optB88-vdW//rev-vdW-DF2 predicts that Al(CH$_{3}$CH(CH$_{2}$)CH$_{3}$)3* → Al(CH$_{3}$CH(CH$_{2}$)CH$_{3}$)2* + CH$_{3}$CH(CH$_{2}$)CH$_{3}$* over Al$_{3}$Sc(111), Al/Sc-terminated, at 3.4 preadsorbed N(CH$_{3}$)$_{2}$ per nm² (surface cell area 2.03 nm²) (remark: the same calculation in rev-vdW-DF2 missed its lab check on clean surfaces' barriers; the layer rearranges into a higher form than its reference, and a lower one may exist; the barrier may be far too high, as the top wasn't joined to the reactant; getting through the layer probably has a higher barrier; no saddle, as the path falls straight to the products) has an E$_{a}$ along the proposed path (from the adsorbed reactant) of 0.43 eV and an E$_{max}$(proposed path) − E(gas-phase reactant) of -0.30 eV.
rev-vdW-DF2 predicts that the reaction Al(N(CH3)2)(EtCp)* → Al(N(CH3)2)* + (EtCp)* on Al-terminated NiAl(100) (remark: this method missed its lab check; an adsorbate's ring lies on the surface, and has nearly left its metal; the barrier may be far too high, as the top wasn't joined to the reactant; no saddle, as the path falls straight to the products) has an E$_{a}$ along the proposed path (from the adsorbed reactant) of 0.80 eV.
RPBE//rev-vdW-DF2 gives the elementary step Al(C$_{2}$H$_{5}$)$_{2}$Cl* → Al(C$_{2}$H$_{5}$)Cl* + C$_{2}$H$_{5}$* on the Al-terminated D0₂₃-ZrAl$_{3}$(110) slab (remark: no saddle was found on the path) an E$_{a}$ along the proposed path (from the adsorbed reactant) of 0.03 eV and an E$_{max}$(proposed path) − E(gas-phase reactant) of -0.47 eV.
rev-vdW-DF2 gives the surface reaction MoOF$_{4}$_ads → MoF$_{4}$_ads + O_ads on Mo(110) with 10.7 × 10¹⁴ cm⁻² of preadsorbed F (surface cell area 1.12 nm²) (remark: this method missed its lab check on clean surfaces' barriers; the layer rearranges into a higher form than its reference, and a lower one may exist; an adsorbed state may be short-lived; the layer has a lower arrangement that the search missed; the barrier may be far too high, as the top wasn't joined to the reactant; no saddle, as the path falls straight to the products) an E$_{a}$ along the proposed path (from the adsorbed reactant) of 0.40 eV.
rev-vdW-DF2 gives the reaction Hf(CH3)2(NH3)Cp2* → Hf(CH3)2Cp2* + NH3* on Hf/N-terminated HfN(100) (remark: this method missed its lab check; an adsorbate's ring lies on the surface, and has nearly left its metal; no saddle was found on the path) an E$_{a}$ along the proposed path (from the adsorbed reactant) of 0.62 eV.
rev-vdW-DF2 gives the surface reaction SiH$_{3}$CH$_{3}$* → SiH$_{2}$CH$_{3}$* + H* on NiSi (111), Ni/Si-terminated, carrying 1.9 EtCp per nm² beforehand (surface cell area 1.54 nm²) (remark: this method missed its lab check on clean surfaces' barriers; no saddle was found on the path) an E$_{a}$ along the proposed path (from the adsorbed reactant) of 0.00 eV and a proposed-path E$_{max}$ relative to infinitely separated product adsorbates of 1.21 eV.
rev-vdW-DF2 gives Ir(CH$_{2}$CHCH$_{2}$)(CO)$_{3}$* → Ir(CO)$_{3}$* + CH$_{2}$CHCH$_{2}$* on NH-precovered Ir(111) (5.6 NH/nm²) (surface cell area 1.61 nm²) (remark: this method missed its lab check on clean surfaces' barriers; a bond is so stretched that an adsorbate may be little more than its pieces; a ligand is bound by another atom than usual; the layer rearranges into a higher form than its reference, and a lower one may exist; an adsorbed state may be short-lived; the layer has a lower arrangement that the search missed; the barrier may be far too high, as the path may not begin at the reactant's lowest pose; the search may have missed a lower arrangement of the layer; the barrier may be far too high, as the top wasn't joined to the reactant; no saddle, as the path falls straight to the products) an E$_{a}$ along the proposed path (from the adsorbed reactant) of 0.94 eV.
rev-vdW-DF2 predicts that Al–Cl bond cleavage in Al(CH$_{3}$CH(CH$_{2}$)CH$_{3}$)3Cl* to give Al(CH$_{3}$CH(CH$_{2}$)CH$_{3}$)3* and Cl* on the Al-terminated (10-11) surface of Ni$_{2}$Al$_{3}$ (remark: this method missed its lab check; no saddle was found on the path) has an E$_{a}$ along the proposed path (from the adsorbed reactant) of 0.40 eV.